| Crystal | Symmetry | Theory | Calculated energy band gap [eV] |
|---|---|---|---|
| tetragonal TiMo4Al3 | I4/mmm | AM05 | 0.00 |